First-principles data

HISS run on SrMo6S8 (R-3) finished: density of states within about 0.4 eV of the Fermi energy = 0.345 states/eV per atom